First-principles data

When Zn2Fe3VO8 (C2/m) is calculated with r2SCAN+U, the elastic stiffness C46 is 16.1 GPa. When monoclinic PbAmF₇ (No. 4) is calculated with DFT-HSE06, the calculated direct gap E_g^dir is 1.96 eV. We ran r2SCAN+rVV10 on Sr2Ca3LaTe6 (C2/m) and found that its V/N is 33.7 Å³/atom. When La2NiSnO6 (R-3) is calculated with r2SCAN+U, the V_zz at the La nucleus is 14.7 ×10²¹ V/m², the asymmetry parameter η of the La EFG tensor is 0.00, the abs(C_Q) for La is 73.2 MHz, the highest ν_NQR(La) is 15.7 MHz, the V_zz at the Ni nucleus is 0.104 ×10²¹ V/m² and the asymmetry parameter η of the Ni EFG tensor is 0.27.